First-principles data

Crystal & System & Functional & Remark & Classical barrier for electron capture at charge state 0 (configuration-coordinate diagram) [eV] & Marcus barrier height for electron trapping at the defect with charge 0 [eV] \\
\hline
4H-silicon carbide & C-H pair (C$_{\mathrm{i}}$–H$_{\mathrm{i}}$), total magnetic moment 1 μB for q = 0 and 0 μB for q = -1, metastable configuration at q = -1 & DD-r2SCAN & such barriers missed their lab check, and real ones can be far lower & 0.05 & 0.04 \\
monoclinic hafnium oxide & Sc-vacancy pair (Sc$_{\mathrm{Hf}}$–V$_{\mathrm{O}}$), O site, CN = 3 (Hf), d$_{avg}$ = 2.08 Å, M = 1 μB (q = 0), 0 μB (q = -1), metastable at q = -1 & DD-r2SCAN & such barriers missed their lab check, and real ones can be far lower & 0.08 & 0.06 \\